compound & symmetry & theory & m$_e$* in the ab plane [m_0] & electron effective mass along c [m_0] \\
\hline
Ac$_6$CmO$_{12}$ & R-3, no. 148 & DFT-r2SCAN & 3.5 & 4.8 \\